## gas-phase addition of H2S to WO2Cl2 to form WO(OH)(SH)Cl2
PW6B95-D3(BJ)//ωB97X-D3(BJ) results
remark: not checked against measurements
ΔrH(298 K): -16.2 kJ/mol

## gas-phase protolysis NbCp(CO)4 + HCl → NbCl(CO)4 + CpH
ωB97M-V//ωB97X-D3(BJ) results
remark: this method missed its lab check on transition metals' reaction enthalpies
ΔrH(298 K): 107.6 kJ/mol
ΔGr at 1 bar and 100 °C: 96.7 kJ/mol
ΔGr at 1 bar and 200 °C: 93.7 kJ/mol
ΔGr at 1 bar and 300 °C: 90.8 kJ/mol
ΔGr at 1 bar and 400 °C: 88.0 kJ/mol